First-principles data

r2SCAN gives rhombohedral cadmium cyanamide (#166) (+1% biaxial strain in the (0001) plane, other dimensions held) an εs of 11.7.

PBEsol predicts that rhombohedral MgPb3S2Se2 (#160) has a lowest optical-branch frequency at the BZ center (negative for an imaginary mode) of 40.21 1/cm.

optB88-vdW gives CaS2O6 (R3) (remark: without LO-TO splitting) a highest Γ-point phonon frequency of 1124 1/cm.

r2SCAN predicts that hexagonal CsAcTe2 (#194) (remark: without LO-TO splitting) has a highest Γ-point phonon frequency of 134 1/cm.

PBEsol gives Mg2AlNbO6 (Fm-3m) (remark: doubtful) a directionally averaged hole effective mass (harmonic mean) of 1.406 m_e.

MGGAC gives KMg4Sb3 (P4/mmm) a theoretical band-gap energy of 1.39 eV.

MACE-MPA-0 (machine-learned potential) gives tetragonal Cr4Mg (#87) a single-crystal elastic constant C44 of 49.06 GPa, an isotropic Poisson ratio (VRH) of 0.293, a polycrystalline longitudinal elastic wave velocity vl of 5.906 km/s, a polycrystalline shear wave velocity of 3.195 km/s and a ΘD (elastic) of 450.7 K.

HSEsol predicts that cubic Sc2PdAg (#225) has a near-Fermi-level density of states (DOS, window half-width ≈ 0.2 eV) of 0.557 states/eV per atom and a mean Fermi velocity ⟨vF⟩ of 6.748 10⁵ m/s.